## Ag2Hg7P8I6 (space group C2/m, #12)
r2SCAN+rVV10 results
44 component of the elastic stiffness tensor in Voigt notation: 28.3 GPa
55 component of the elastic stiffness tensor in Voigt notation: 25.4 GPa
66 component of the elastic stiffness tensor in Voigt notation: 12.1 GPa
15 component of the elastic stiffness tensor in Voigt notation: 4.9 GPa
25 component of the elastic stiffness tensor in Voigt notation: 1.5 GPa
35 component of the elastic stiffness tensor in Voigt notation: 8.0 GPa

## Li2TlNpO6 (space group R3, #146)
HSE06 results
calculated energy gap: 2.4 eV

## Ba3GeO (space group Pm-3m, #221)
r2SCAN+rVV10 results
bulk/shear modulus ratio: 1.53
P-wave velocity VP: 3.90 km/s
transverse speed of sound: 2.31 km/s
average sound velocity: 2.56 km/s
Debye temperature (ΘD): 244 K
minimal lattice thermal conductivity (k_min): 0.49 W/m·K

## K3Sr(CO3)(PO4) (space group P2_1/m, #11)
r2SCAN results
mean K Bader volume: 19.9 Å³
mean Sr Bader volume: 17.7 Å³
mean C Bader volume: 3.7 Å³
mean P Bader volume: 2.9 Å³
mean O Bader volume: 17.8 Å³

## Sc5Pt9Ge7 (space group P-6)
r2SCAN results
density of states at the Fermi level with spin-orbit coupling: 0.19 per eV per atom

## Sr3Co2O5Cl2 (space group Imm2, #44)
r2SCAN+U results
mean Sr Bader volume: 16.3 Å³
mean Co Bader volume: 8.2 Å³
mean O Bader volume: 12.8 Å³
mean Cl Bader volume: 27.4 Å³

## YTaFe4 (space group F-43m, #216)
r2SCAN results
volume-normalized absorption cross section of a small nanosphere in water (400–700 nm): 12 μm²/μm³
volume-normalized absorption cross section of a small nanosphere in water (700–1350 nm): 3.3 μm²/μm³

## CoRhSb2 (space group Pmma, #51)
r2SCAN results
volume per atom: 18 Å^3/atom

## CsCuSbSe3 (space group P2_1/m, #11)
r2SCAN+rVV10 results
main component Vzz of the EFG tensor at Cs: -8.11 ×10²¹ V/m²
asymmetry parameter of the electric field gradient at Cs: 0.94
Cs quadrupolar coupling constant CQ (absolute value): 0.673 MHz
highest ν_NQR(Cs): 0.130 MHz
main component Vzz of the EFG tensor at Cu: 4.25 ×10²¹ V/m²
asymmetry parameter of the electric field gradient at Cu: 0.80

## SrAg4Bi (space group F-43m, #216)
r2SCAN results
CIELAB lightness: 81
a* value: -3
color parameter b*: 2
chroma in the CIE L*a*b* colour space: 4

## Pu(OH)2Cl (space group P2_1/m, #11)
r2SCAN+U results
net spin moment: 0.0 μB per atom

## Fr2PdF4 (space group P4/mmm, #123)
r2SCAN shifted to the HSE06 gap results
ordinary refractive index at 589 nm: 1.58
c-axis refractive index at 589 nm: 1.55

## Ti6FeS2 (space group P-62m, #189)
r2SCAN results
elastic shear modulus: 84.0 GPa
Young's modulus E: 211 GPa
Poisson's coefficient ν: 0.26
mass density: 5.21 g cm⁻³
bulk modulus: 146 GPa
universal elastic anisotropy (AU): 0.13

## PrPd2As2 (space group I4/mmm, #139)
r2SCAN results
volume per atom: 19 Å^3/atom

## C12H8Cl2N2O2Os (space group Pc, #7)
r2SCAN+rVV10 results
mean atoms-in-molecules (AIM) charge on N: -1.32 e
mean atoms-in-molecules (AIM) charge on H: 0.11 e
mean atoms-in-molecules (AIM) charge on Os: 1.38 e
mean atoms-in-molecules (AIM) charge on C: 0.33 e
mean atoms-in-molecules (AIM) charge on O: -1.21 e
mean atoms-in-molecules (AIM) charge on Cl: -0.58 e

## TaHSe2 (space group R3m, #160)
r2SCAN+SOC results
magnitude of the valence-band spin splitting: 2 meV
spin splitting of the conduction band: 150 meV

## Ca2LaSc (space group P4mm, #99)
r2SCAN results
Sc quadrupolar coupling constant CQ (absolute value): 15.3 MHz
highest ν_NQR(Sc): 3.28 MHz

## strontium vanadate fluorapatite (Sr5V3O12F)
r2SCAN results
mean Sr Bader volume: 17.0 Å³
mean V Bader volume: 7.5 Å³
mean O Bader volume: 16.3 Å³
mean F Bader volume: 19.3 Å³

## MgAg12Zn6 (space group R-3)
r2SCAN results
volume per atom: 16 Å^3/atom

## AuPSe4 (space group P-1, #2)
r2SCAN+rVV10 results
mean atoms-in-molecules (AIM) charge on Au: 0.19 e
mean atoms-in-molecules (AIM) charge on P: 0.53 e
mean atoms-in-molecules (AIM) charge on Se: -0.18 e

## Sc2NbRu5Si2 (space group P4/mbm, #127)
r2SCAN results
nearest-neighbour Ru–Si distance: 2.34 Å
nearest-neighbour Nb–Ru distance: 2.66 Å
nearest-neighbour Sc–Si distance: 2.78 Å

## VFeZn2 (space group I4/mmm)
r2SCAN results
product of resistivity and electron mean free path along the least favourable axis: 20.5 ×10⁻¹⁶ Ω m²
current spin polarization: 13 %

## CuAg2Zn (space group Imm2)
r2SCAN results
heat of formation: 0.0 eV atom⁻¹

## CoH2Br2 (space group C2/m, #12)
HSE06 results
largest magnitude of the magnetisation integrated over one Co-centred atomic sphere: 2.68 Bohr magnetons
largest magnitude of the magnetisation integrated over one Br-centred atomic sphere: 0.11 Bohr magnetons